DFT (PBE) predicts that TiNbMo2 (Imm2) (remark: without LO-TO splitting) has a highest zone-center phonon of 256 cm⁻¹.

DFT (PBEsol) predicts that Ti3Cr2N5 (100) (C2/m) (4.3 Å film) has a density of states within about 0.2 eV of the Fermi level of 0.688 states/eV per atom, a spin polarisation near the Fermi level of -3.38 % and a largest spin moment on one atom of 0.811 μB.

rev-vdW-DF2 predicts that the neutral V(Al) defect (site 3 of 5) in NbMoAl10 (P312) (36-atom cell, from the pure elements) (remark: doubtful: it includes the strain energy of another functional's geometry) has a formation energy of 1.80 eV.

DFT (PBE) predicts that gamma-TiAl (110) (P4/mmm) (17.9 Å film) has a mean distance to the nearest neighbour of 2.803 Å, a distance between the film's outermost nuclei of 15.91 Å and a shortest distance between two atoms of 2.780 Å.

AM05 gives Mn substituting for Zn in MgZnO2 (Pmn21) (1 in 8) a calculated widest gap near the Fermi level of 0.890 eV and a calculated gap between filled and empty levels of 0.420 eV. As measured, Mg0.5Zn0.5O (alloy) has a band gap of 4.5 eV (film, metastable solid solution).

DFT (PBEsol) gives Fe5CoNi2 (010) (Cmm2) (7.7 Å film) a mean distance to the nearest neighbour of 2.391 Å, a distance between the film's outermost nuclei of 5.877 Å and a shortest distance between two atoms of 2.329 Å.

DFT-LDA gives ordered ZnS0.75Se0.25 (11-20) (P3m1) (3.8 Å film) a surface energy of 0.48 J/m².

vdW-DF2 predicts that SeS (001) (P4/mmm) (16.5 Å film) has a work function of 5.60 eV.

DFT (PBE) predicts that H4MnO2Br2 (C2/m) has a magnetic moment of 0.56 μB per atom.

GFN1-xTB (tight binding) gives GaAl4P5 (Cm) a volume of 21.7 Å³ per atom.

PET-OMat-S (machine-learned potential) gives the (001) surface of rutile VO2 (P42/mnm) (7.0 Å film) a surface energy of 1.51 J/m².

DFT (PBEsol) gives ScYO3 (100) (C2/m) (11.6 Å film) an electron affinity of 2.28 eV.

PBE+rVV10L predicts that the Cl(O) defect in CsOs2O6 (I41/amd) (1 in 24) has a density of states within about 0.4 eV of the Fermi level of 0.542 states/eV per atom.

TPSS gives Ge7C (P-43m) (remark: doubtful: it includes the strain energy of another functional's geometry) an energy of mixing from C and Ge in the Fd-3m structure of 292.1 meV/atom.

DFT (PBE) gives the neutral Si(Pt) defect in orthorhombic PtSi (32-atom cell) a density of states within about 0.4 eV of the Fermi level of 0.297 states/eV per atom.

DFT (PBEsol) gives Zr substituting for Hf in Hf2TiN3 (I4/mmm) (1 in 10) a density of states within about 0.4 eV of the Fermi level of 0.355 states/eV per atom.

DFT (r2SCAN) predicts that a sheet of ordered Ta0.75Nb0.25S2 has a work function of 6.09 eV.

DFT-LDA predicts that Ti3Co3GeSi2 (P-62m) has a density of states within about 0.4 eV of the Fermi level of 0.725 states/eV per atom.

r2SCAN+D3(BJ) predicts that HfSeS (P-3m1) has a lattice constant a of 3.694 Å and a lattice constant c of 24.16 Å.

PET-OMAD-S (machine-learned potential) gives 2H-Si0.5Ge0.5 a formation energy of 0.02 eV per atom.

PET-OMat-S (machine-learned potential) predicts that WSiC2 (11-20) (R3m) (6.2 Å film) has a surface energy of 1.94 J/m².

PET-MAD-S 1.6 (machine-learned potential) predicts that AuCuSn8 (C222) has a bulk modulus of 54 GPa.

DFT (PBE) predicts that the (010) surface of In2AlP2As (Imm2) (12.4 Å film) has a mean distance to the nearest neighbour of 2.459 Å, a distance between the film's outermost nuclei of 10.59 Å and a shortest distance between two atoms of 2.375 Å.

DFT (PBEsol) gives the (10-10) surface of MoP (P63/mmc) (5.5 Å film) a density of states within about 0.2 eV of the Fermi level of 0.751 states/eV per atom.